Simulation summary

Crystal; Case; Method; Remark; Result
amorphous Si3N4 with 4.3 NH2 and 4.3 NH per nm²; reaction N-H* + MoOF4 → N-MoF4(OH)*, 1.16 nm² cell; HSE06-D3(BJ)//r2SCAN+rVV10; "not checked against measurements; its edge-sharing tetrahedra may be unusually reactive; one patch of a glass that a learned potential made; the slab has a lower form"; adsorbed-product state energy with respect to the isolated reactants -0.30 eV
CH₃Cl* -> CH₃* + Cl* on δ-Ni₂Si(100) with Ni termination, in the b < a < c setting; -; r2SCAN+rVV10//rev-vdW-DF2; not checked against measurements; reaction energy for separately adsorbed reactants and products -1.26 eV
MoO₂(NH₃)Cl₂* dissociation to MoO₂(NH₂)Cl₂* and H* on the Mo/N termination of β-Mo₂N(001); -; optB88-vdW//rev-vdW-DF2; this method puts whole depositions too far uphill; reaction energy for separately adsorbed reactants and products 0.34 eV
reaction Ti(N(CH3)2)2CpN* → Ti(N(CH3)2)2(Cp)* + N* on N/Ti-terminated TiN(100); -; rev-vdW-DF2; this method puts whole depositions too far uphill; reaction energy for separately adsorbed reactants and products 1.42 eV
surface reaction Al(C₂H₅)₃Cl_ads → Al(C₂H₅)₂Cl_ads + C₂H₅_ads at the Al/Ni-terminated (110) surface of NiAl; -; r2SCAN+rVV10//rev-vdW-DF2; this method puts whole depositions too far uphill; reaction energy for separately adsorbed reactants and products -0.43 eV
the reaction Al(N(CH3)2)(CH3)2* → Al(CH3)2* + N(CH3)2* on Mo(111); -; optB88-vdW//rev-vdW-DF2; this method puts whole depositions too far uphill; reaction energy for separately adsorbed reactants and products 0.21 eV
H-passivated Si(100)-2×1 with each dimer atom bonded to one H; reaction Mo(C6H6)2 → Mo(C6H6)* + C6H6, 1.18 nm² of surface per supercell; rev-vdW-DF2//r2SCAN+rVV10; "not checked against measurements; a structure isn't fully relaxed; other bonds change too"; "adsorbed-product state energy with respect to the isolated reactants 0.03 eV; reaction energy between isolated reactants and isolated products 0.39 eV"
reaction SiN(CH3)2* + H* → HN(CH3)2* + Si* on Si-terminated C49-TiSi2(021) (axes a < c < b); -; optB88-vdW//rev-vdW-DF2; not checked against measurements; reaction energy for separately adsorbed reactants and products 0.35 eV
amorphous Al₂O₃ with 7.2×10¹⁴ OH/cm²; reaction SnCl4 → SnCl3* + Cl*, 1.11 nm² of surface per supercell; ωB97M-V//r2SCAN+rVV10; "not checked against measurements; one patch of a glass that a learned potential made; other bonds change too; the slab has a lower form"; adsorbed-product state energy with respect to the isolated reactants -1.16 eV
SiO₂(101) surface (α-cristobalite) bearing 4.9 OH/nm² as single silanols; "reaction O-AlEt2* → O-AlHEt* + CH2=CH2 (β-hydride elimination; following O-H* + AlEt3 → O-AlEt2* + C2H6; the grafted Al is bonded to one O and one OH of the surface), slab model with a 1.63 nm² lateral cell"; ωB97M-V//r2SCAN+rVV10; not checked against measurements; "energy change of reaction, final state = separated products 1.64 eV; reaction energy to the separated products at the best site found 1.36 eV; ΔE(ads. products), pre-desorption reaction energy 1.45 eV; ΔE_des of the gaseous product 0.19 eV"
surface reaction Co(CH₂CHCH₂)(CO)_ads → Co(CO)_ads + CH₂CHCH₂_ads at the Co/Si-terminated (110) surface of CoSi₂; -; r2SCAN+rVV10//rev-vdW-DF2; this method puts whole depositions too far uphill; reaction energy for separately adsorbed reactants and products -1.43 eV
non-crystalline MgSiO₃; reaction Si-O + HF → Si-F + H-O of one molecule with one Si-O bond, min. found across such bonds; r2SCAN+rVV10; "this method missed its lab check on reaction energies; a learned potential made the glass; the search is unsure in glasses with a metal"; reaction energy relative to the gas-phase molecule and the pristine glass (negative = exothermic) -1.26 eV
dissociation step *CHCCC → *CCC + *CH on the Al-terminated (001) facet of theta-phase CuAl₂; -; r2SCAN+rVV10//rev-vdW-DF2; "not checked against measurements; the surface itself rearranges"; reaction energy for separately adsorbed reactants and products 0.20 eV
Cu2O(100) with 5.6 bridging OH per nm² (a model of copper's native oxide); "reaction [C4H9S]* + MoCl5 → Cl* + [C4H9S]MoCl4 at a full inhibitor layer of butanethiol (bound by BuSH + OH* → C4H9S* + H2O; 5.6 per nm²), less one molecule per cell,, 1.43 nm² cell"; rev-vdW-DF2//r2SCAN+rVV10; not checked against measurements; reaction energy between isolated reactants and isolated products 0.07 eV
the reaction CCHCHCC* → CHCC* + CHC* on Al/Co-terminated CoAl(110); -; RPBE//rev-vdW-DF2; not checked against measurements; reaction energy for separately adsorbed reactants and products 1.35 eV
clean (110) surface of tungsten; reaction Ru(tmm)(CO)3 → Ru(tmm)(CO)2* + CO* (Ru(tmm)(CO)3 = tricarbonyl(trimethylenemethane)ruthenium), 1.13 nm² of surface per supercell; optB88-vdW//r2SCAN+rVV10; not checked against measurements; reaction energy to the adsorbed products relative to the separated reactants (annealed surface) -5.12 eV
cyclo[C(CH₂)CHCHCHCH]_ad + O_ad → cyclo[C(CH)CHCHCHCH]_ad + OH_ad on the (211) surface of Ir; -; rev-vdW-DF2; not checked against measurements; reaction energy for separately adsorbed reactants and products 0.43 eV
surface reaction CH₂CCH(ads) + O(ads) → CH₂CC(ads) + OH(ads) on Cu(111); -; rev-vdW-DF2; not checked against measurements; reaction energy for separately adsorbed reactants and products -0.17 eV
the reaction Rh(EtCp)(CO)2* → Rh(cyclo[C(CHCH3)CHCHCHCH])(CO)2* + H* on Rh(111); -; r2SCAN+rVV10//rev-vdW-DF2; "this method puts whole depositions too far uphill; a ligand is bound by another atom than usual; the slab's lower magnetic state isn't used"; reaction energy for separately adsorbed reactants and products -1.08 eV
CH₂CH* → C₂H₂* + H* on the Si-terminated tetragonal WSi₂(112) surface; -; rev-vdW-DF2; not checked against measurements; reaction energy for separately adsorbed reactants and products 0.01 eV
reaction SiHI2* → SiI2* + H* on Si-terminated ZrSi2(021) (axes c < a < b); -; optB88-vdW//rev-vdW-DF2; not checked against measurements; reaction energy for separately adsorbed reactants and products -0.35 eV
hydrogenated amorphous silicon carbonitride (SiCN:H) with 39% H (modelled as Si36N22C28H54); reaction Si-C + NH3 → Si-NH2 + H-C of one molecule with one Si-C bond, lowest found in a search over such bonds; rev-vdW-DF2 on r2SCAN+rVV10 geometries; "the same calculation in r2SCAN+rVV10 missed its lab check on reaction energies; the glass is a bond-switching model"; reaction energy relative to the gas-phase molecule and the pristine glass (negative = exothermic) -1.44 eV
cleavage of hydrogen from surface-bound AlH(CH₃)₂F, with Al(CH₃)₂F and H both staying adsorbed, on Al₃Ta(110) terminated by aluminum; -; RPBE//rev-vdW-DF2; this method puts whole depositions too far uphill; reaction energy for separately adsorbed reactants and products 0.46 eV
amorphous SiCN:H dielectric whose H atomic fraction is 21% (represented by Si₄₆N₃₂C₂₆H₂₈); reaction Si-H + H2O → Si-OH + H2 of one molecule with one Si-H bond, cleavage of one typical 1.46 Å bond between the attacked Si (bonded to 1 H, 3 N) and H (bonded to 1 Si); rev-vdW-DF2 on r2SCAN+rVV10 geometries; "the same calculation in r2SCAN+rVV10 missed its lab check on reaction energies; the glass is a bond-switching model; this glass's gap and easiest reactions may be those of defects"; ΔE_rxn (vs. free molecule + empty glass, by-product removed to the gas phase, negative = favourable) -0.73 eV
the reaction CH2NH* → CHNH* + H* on Si-terminated MnP-type RhSi(011) (axes b < a < c); -; optB88-vdW//rev-vdW-DF2; not checked against measurements; reaction energy for separately adsorbed reactants and products 0.07 eV
CH₃CH* dissociation into CH₃* + CH* on the nitrogen-terminated (10-11) surface of ε-TaN; -; r2SCAN+rVV10//rev-vdW-DF2; not checked against measurements; reaction energy for separately adsorbed reactants and products -0.76 eV
clean (10-10) surface of GaN; "reaction Al(CH3)3(g) → Al(CH3)2* + CH3* (dissociative adsorption; Al(CH3)2 goes to the N atom and CH3 to the Ga atom) at two bonded surface atoms (bare Ga and bare N), slab model with a 1.32 nm² lateral cell"; rev-vdW-DF2//r2SCAN+rVV10; not checked against measurements; product energy referenced to the separated reactants -2.61 eV
reaction between adsorbed Al(N(CH₃)₂)3 and adsorbed RuCl₄ yielding Al(N(CH₃)₂)3Cl and RuCl₃ adsorbates on aluminum-terminated RuAl(100); -; optB88-vdW//rev-vdW-DF2; "this method puts whole depositions too far uphill; a bond is so stretched that an adsorbate may be little more than its pieces"; reaction energy for separately adsorbed reactants and products -0.41 eV
SiHCl* → SiCl* + H* on the Mo/Si-terminated (110) surface of tetragonal MoSi₂; -; r2SCAN+rVV10//rev-vdW-DF2; not checked against measurements; reaction energy for separately adsorbed reactants and products 0.12 eV
bare Ru(0001); "reaction HfCl4 → HfCl3* + Cl* at a full inhibitor layer of (dimethylamino)trimethylsilane (bound by SiMe3(NMe2) → SiC5H14N* + ½ H2; 1.9 per nm²), 1.57 nm² cell"; optB88-vdW//r2SCAN+rVV10; "not checked against measurements; the inhibitors move aside, over an unknown barrier"; adsorbed-product state energy with respect to the isolated reactants -1.50 eV
non-crystalline HfO₂; reaction Hf-O + NH3 → Hf-NH2 + H-O of one molecule with one Hf-O bond, local geometry of one site picked for low-energy transition and final states: 1.92 Å bond from the attacked Hf (7 O ligands) to the leaving O (bound to 2 Hf, 113° apart); r2SCAN on r2SCAN+rVV10 geometries; "the same calculation in r2SCAN+rVV10 missed its lab check on reaction energies; a learned potential made the glass; other bonds change too; the search is unsure in glasses with a metal; the attacked bond doesn't fully break"; reaction energy relative to the gas-phase molecule and the pristine glass (negative = exothermic) -0.10 eV
AlHI(ads) → AlI(ads) + H(ads) on Al-terminated γ-TiAl(110); -; rev-vdW-DF2; this method puts whole depositions too far uphill; reaction energy for separately adsorbed reactants and products -0.51 eV